First-principles data

## CaSn2S3 [I4/mmm, no. 139], uniaxially strained by +1.5% along [100]
PET-OMAD-S (machine-learned potential) results
elastic strain energy: 0.965 meV/atom
tension-positive uniaxial stress: 0.882 GPa

## Cu4Hg2SiGeS8 [Pm, no. 6], +1% [100] uniaxial strain, lateral dimensions fixed
DFT (PBEsol) results
elastic strain energy: 0.906 meV/atom
tension-positive uniaxial stress: 1.510 GPa

## MgCd2Hg2Se5 [I-4m2, no. 119], -3.6% [110] uniaxial strain, lateral dimensions fixed
r2SCAN meta-GGA results
elastic strain energy: 7.354 meV/atom
tension-positive uniaxial stress: -2.320 GPa

## Sc4TiO8 [C2/m, no. 12], (010) plane strained biaxially by -1.5%
rigid-ion Morse (force field) results
remark: doubtful: it relaxed to a cell whose proportions differ from the given one's by over 8%
elastic strain energy: 4.540 meV/atom
average in-plane normal stress (+ tensile, − compressive): -3.632 GPa

## rocksalt ScSe [Fm-3m, no. 225], (110) biaxial strain, ε∥ = +1.5%, ε⊥ = 0
SevenNet-l3i5 (machine-learned potential) results
elastic strain energy: 5.344 meV/atom
average in-plane normal stress (+ tensile, − compressive): 2.683 GPa

## Ga2AsSb [Cm, no. 8], uniaxially strained by -1.5% along [100]
DFT (PBEsol) results
elastic strain energy: 1.832 meV/atom
tension-positive uniaxial stress: -1.565 GPa

## Nb2O2IBr3 [P1, no. 1], uniaxially strained by +2% along [010]
rVV10 results
elastic strain energy: 2.539 meV/atom
tension-positive uniaxial stress: 1.667 GPa

## MgZnGeS4 [I-4], +1.2% uniaxial strain along [110]
r2SCAN meta-GGA results
elastic strain energy: 0.641 meV/atom
tension-positive uniaxial stress: 0.785 GPa